DFT results

Task: estimate the PBEsol result for Co₃Ir₂Ga₄Al₂(01-13) surface [P-3m1, No. 164] (NM calculation).
Answer: work function 4.77 eV

Task: estimate the r2SCAN result for CoNi₂(10-11) surface [P6₃/mmc, No. 194].
Answer: work function 4.76 eV

Task: estimate the PBEsol result for chromium germanium carbide MAX phase(0001) surface [P6₃/mmc, No. 194].
Answer: work function 4.99 eV

Q: What does r2SCAN give for Sc₃Ni₇B₂(11-26) surface [R-3m, No. 166] (NM calculation)?
A: The work function is 4.06 eV.

Q: What does r2SCAN give for Sc₂NiGa(111) surface [Fm-3m, No. 225]?
A: The work function is 3.07 eV.

Q: What does r2SCAN give for Zr₆O₂N(10-10) surface [P-31m, No. 162]?
A: The work function is 3.10 eV.

Task: estimate the r2SCAN result for LiPt₂Be(210) surface [Fm-3m, No. 225].
Answer: work function 3.97 eV

Q: What does r2SCAN give for Sc₉Sn₂N₈(0001) surface [P-3m1, No. 164]?
A: The work function is 4.94 eV.

Q: What does r2SCAN give for V₈GaSi₇As₈(001) surface [P-4m2, No. 115]?
A: The work function is 5.14 eV.

Q: What does r2SCAN give for the (131) surface of Ba5Au6 [Cmmm]?
A: The work function is 2.45 eV.

Q: What does r2SCAN give for LaZr₃C₂N₂(01-18) surface [R-3m, No. 166]?
A: The work function is 2.64 eV.

Q: What does r2SCAN give for ScTaC₂(10-14) surface [R-3m, No. 166]?
A: The work function is 4.19 eV.

Q: What does r2SCAN give for Y₂Mn₃Al₉(110) surface [Cmcm, No. 63]?
A: The work function is 4.32 eV.

Task: estimate the r2SCAN result for HfV₂C₂(01-18) surface [R-3m, No. 166].
Answer: work function 3.72 eV

Q: What does r2SCAN give for the (321) surface of Ir3Sn7 [Im-3m]?
A: The work function is 4.47 eV.

Task: estimate the r2SCAN result for Pa₂U₂Hf₅P₁₀(010) surface [P-1, No. 2].
Answer: work function 4.09 eV

Task: estimate the r2SCAN result for the (210) surface of TaIr2 [Pnma].
Answer: work function 5.04 eV

Q: What does r²SCAN+D4 give for the (22-1) surface of U2GeSe [C2/c]?
A: The work function is 3.40 eV.

Task: estimate the r2SCAN result for Zr₇Nb₆N₁₅(001) surface [C2/m, No. 12].
Answer: work function 2.42 eV

Q: What does r2SCAN give for the (101) surface of ZrSn2 [Fddd]?
A: The work function is 4.13 eV.

Task: estimate the r2SCAN result for A15 Nb₃Ir(210) surface.
Answer: work function 4.12 eV

Q: What does r2SCAN give for WCo₅(10-10) surface [P6₃/mmc, No. 194]?
A: The work function is 4.82 eV.

Q: What does r2SCAN give for Mg₂Zr₃N₅(10-3) surface [C2/m, No. 12]?
A: The work function is 2.29 eV.

Q: What does r2SCAN give for the (310) facet of zirconium dialuminide (ZrAl₂) [Cmmm, No. 65]?
A: The work function is 4.11 eV.